DFT results

With hybrid DFT (HSE06), we obtain for an O vacancy (charge +1; the missing O was bonded to 2 In and 2 Ga; nearest metals Ga at 1.9 Å, In at 2.1 Å, Ga at 2.5 Å, In at 2.6 Å and Ga at 3.4 Å) in amorphous InGaZnO4 of low density (5.53 g/cm³) (remark: not checked against measurements; a learned potential made the glass) a relative energy E_rel (zero at the mean of the two neighboring charge states, positive for a never-stable form) of 0.24 eV.

Calculations on an O vacancy (charge +1; the missing O was bonded to 1 In, 1 Ga and 1 Zn; nearest metals Ga at 1.9 Å, Zn at 2.5 Å, In at 2.6 Å, In at 3.1 Å and Ga at 3.4 Å) in amorphous indium gallium zinc oxide with an atomic ratio of In:Ga:Zn = 3:2:1 with hybrid DFT (HSE06) (remark: not checked against measurements; a learned potential made the glass; it may ionize in a larger cell) yield a relative energy E_rel (zero at the mean of the two neighboring charge states, positive for a never-stable form) of 0.17 eV.

Calculations on an O vacancy (charge +1; the missing O was bonded to 3 Ga; nearest metals Ga at 1.8 Å, Ga at 2.2 Å, Ga at 2.2 Å, Ga at 2.7 Å and Ga at 3.4 Å) in indium gallium oxide (amorphous, 1 In per 5 Ga) with hybrid DFT (HSE06) (remark: not checked against measurements; a learned potential made the glass) yield a relative energy E_rel (zero at the mean of the two neighboring charge states, positive for a never-stable form) of 0.87 eV.

With hybrid DFT (HSE06), we obtain for an O vacancy (charge +1; the missing O was bonded to 2 Ga and 1 Zn; nearest metals Ga at 1.8 Å, Ga at 1.9 Å, Zn at 2.7 Å, Ga at 3.5 Å and Zn at 3.6 Å) in amorphous indium gallium zinc oxide with an atomic ratio of In:Ga:Zn = 1:3:2 (remark: not checked against measurements; a learned potential made the glass) a relative energy E_rel (zero at the mean of the two neighboring charge states, positive for a never-stable form) of 0.62 eV.